Q: What does r2SCAN, by a search for non-collinear orders give for orthorhombic MnAlB (space group Cmcm)?
A: The net magnetic moment (non-collinear calculation) is 0.00 μB per formula unit.